* Cr3Si-type Mo3Si, point defect Hf_Mo, 16.7% Hf doping: HSE density of states within about 0.4 eV of the Fermi level 0.365 states/eV per atom
* Sr2Ga2Ge in C2/m, neutral Kr interstitial, 30-atom cell: HSE density of states within about 0.4 eV of the Fermi level 0.293 states/eV per atom
* alpha-cristobalite GeO2, point defect H_O, 1 out of 16: LDA computed widest gap near the Fermi level 2.191 eV, computed gap between filled and empty levels 0.365 eV; vs experiment: undoped GeO2 (rutile, P42/mnm): band gap = 4.68 eV
* In5Te2Se2S in R3m, #160, point defect I_S, 1 out of 4: r²SCAN substitution energy 0.52 eV
* Hf2Cu3Ga intermetallic in Fmmm, #69, point defect Ga_Hf^{0} (next to 10 Cu, 2 Ga and 2 Hf), calculated in a cell of 36 atoms: GGA-PBEsol density of states within about 0.4 eV of the Fermi level 0.615 states/eV per atom
* iron silicide (FeSi) in Pm-3m, #221, point defect Cu_Si, 1 out of 16: r2SCAN+rVV10 density of states within about 0.4 eV of the Fermi level 0.229 states/eV per atom
* Re2K4OCl10 in Fmmm, #69, point defect Al_Re, 1 out of 4: GGA-PBEsol (remark: not the ground state; doubtful: differences from other cells or methods may come from unequal k-meshes, smearings or other settings) largest spin moment on one atom 0.458 μB
* FeSeO4 in Pmn21, #31, point defect N_O (site 1 of 3), 3.12% N doping: HSE (remark: not the ground state; doubtful) computed widest gap near the Fermi level 1.408 eV